Simulation summary

Ca solute at the Σ5(310)[001] STGB in fcc Cu (replacing the least crowded copper atom, one solute atom for every 0.81 nm²) was studied in r2SCAN (remark: this method missed its lab check), where its segregation energy from a substitutional site in bulk Cu (negative if bound) equals -2.08 eV.